Calculated properties

BSE on r²SCAN gives layered perovskite Ti2Ca3O7 a linear dichroism at the O 1s absorption edge of 1.29 Mb and a BSE depth of the lowest-energy O K-edge XAS peak below the CBM of 0.5 eV.